Compound & Symmetry & System & Method & r_min(Ag–Te), charge state q = -2 [Å] & Distance of the Ag atom from the lattice site, charge -2 [Å] \\
\hline
BiSbTe3 & P2/m, monoclinic & silver atom occupying a bismuth lattice site (Ag(Bi)), ordered alloy & r²SCAN+rVV10 & 2.74 & 0.89 \\